Calculated properties

Within PBEsol on HSE06 geometries, a F(C)-P(Si) pair in 4H-CSi (4H polytype, charge +1, spin 1/2, on the hexagonal site of Si and the quasi-cubic site of C, about C1 symmetry, nucleus: Si with 3 C at 1.86 to 1.88 Å, with the most spin) (remark: the isotropic part lacks core polarization) is found to have an isotropic ²⁹Si hyperfine coupling a of -313 MHz and an axial ²⁹Si hyperfine coupling b (A∥ = a + 2b) of -47.2 MHz.
Within DD-PBE0 on HSE06 geometries, an In(Si)-Fe(i) pair in Si-I (charge +1, spin 2, about Cs symmetry, nucleus: Si with 4 Si at 2.35 to 2.40 Å and 1 Fe at 2.74 Å, 2.74 Å from the atom with the most spin, mean of 2 alike) (remark: the isotropic part lacks core polarization) is found to have an isotropic ²⁹Si hyperfine coupling a of -4.32 MHz and an axial ²⁹Si hyperfine coupling b (A∥ = a + 2b) of -1.13 MHz.
Within r2SCAN on HSE06 geometries, As(N) in beta-N4Si3 (No. 176) (charge -1, spin 1/2, on the N site with 3 Si at a mean 1.74 Å, about C1 symmetry, nucleus: Si with 4 N at 1.73 to 1.76 Å, 3.17 Å from the atom with the most spin) (remark: this charge is never the stable one; the isotropic part lacks core polarization) is found to have an isotropic ²⁹Si hyperfine coupling a of -88.1 MHz and an axial ²⁹Si hyperfine coupling b (A∥ = a + 2b) of -3.69 MHz.